Formula	Symmetry	System	Theory	Remark	Result
Ni3 Y2	No. 64	-	PBEsol	-	bulk modulus B 110 GPa
Ba1 Ge2 Rh3	No. 191	$\mathrm{Y_{Ba}}$, substituted fraction x = 1/6	vdW-DF3-opt1	doubtful: it includes the strain energy of another functional's geometry	ΔE$_{sub}$ -0.5 eV
Ag2HgBr4	I-42m	-	PBEsol	-	bulk modulus B 11 GPa
As1 Sn1	-	thin film exposing the (10$\bar{1}$0) face, film thickness ~10 Å	HSE06	-	computed E$_g$ 0.0 eV